Simulation summary

We ran DFT-LDA on SnAlScPbO6 (space group R3, No. 146) (remark: doubtful: it includes the strain energy of another functional's geometry) and found that its mixing energy relative to PbAl2SnO6 and PbSc2SnO6 in the R3 structure is -10.68 meV per atom.